First-principles data

Cd2ZnS2Se(010) surface (space group Imm2, No. 44), d_slab = 6.2 Å | HSE06@PBE | ionization potential (IP) 6.30 eV
Fe3Pt, (111) slab, roughly 9 angstroms thick | GGA-PBE | total magnetic moment per atom 2.20 μ_B/atom
Ag2Ni3Sn2 (space group Cm) | r²SCAN | mean atomic volume 16.6 A^3/atom
Ti4PdPt3Sn2Si2 (space group Cmm2, No. 35) | GGA-PBEsol | ΔHf -0.83 eV atom⁻¹